Within DFT-r2SCAN, MnP-type VS(1 1 0) surface (4.1 Å film) is found to have a DOS near E<sub>F</sub> (about ±0.2 eV) of 0.511 states/eV per atom.

Ni<sub>2</sub>Si(0 1 0) surface (Pmmn) (3.8 Å film) was studied in DFT-HSE06, where its DOS near E<sub>F</sub> (about ±0.2 eV) equals 0.480 states/eV per atom.

Within HSE12s, Co<sub>2</sub>NiCu(11-20) surface (R3m) (7.4 Å film) is found to have a DOS near E<sub>F</sub> (about ±0.2 eV) of 0.227 states/eV per atom, a spin polarization ratio near the Fermi energy of 27.75 % and a maximum site-projected spin moment of 2.403 μB.

The (11-20) surface of CaPdCuZn (R3m) (8.5 Å film) was studied in DFT-r2SCAN, where its DOS near E<sub>F</sub> (about ±0.2 eV) equals 0.441 states/eV per atom.